Calculated properties

Within HSE06@PBE, LaMg$_2$O$_6$Sb [R$\bar{3}$] is found to have a calculated direct gap E$_g$,dir of 5.467 eV.

Within DFT-HSE06, wurtzite CdS (+1.5% biaxial strain parallel to (0001), zero out-of-plane strain) is found to have a calculated direct gap E$_g$,dir of 2.066 eV. In the lab, unstrained CdS (wurtzite, P63mc) shows a band gap of 2.5 eV (bulk).

rutile F$_2$Zn was studied in DFT-PBE, where its calculated direct gap E$_g$,dir equals 3.784 eV. Experiment gives it a band gap of 7.0 eV.

Within DFT-HSE06, a freestanding sheet of B$_2$InN$_3$ (in-plane uniaxial ε = +3%, ⊥ shortest lattice translation, other dimensions kept constant) is found to have a calculated direct gap E$_g$,dir of 4.267 eV.